First-principles data

MS1 run on chromium gallium carbide MAX phase finished: formation energy per atom = 0.0 eV atom⁻¹
GGA-PBEsol run on orthorhombic InGa₂Sb₃ [Imm2] finished: volume per atom = 30 Å^3/atom